{"compound": "YbAg", "space_group": "Pm-3m", "method": "the free ion's multiplets", "theoretical free-ion effective moment per f ion at room temperature [Bohr magnetons]": 0.00}
{"compound": "Tm3ScTe6", "space_group": "C2/m", "method": "the free ion's multiplets", "theoretical free-ion effective moment per f ion at room temperature [Bohr magnetons]": 7.6}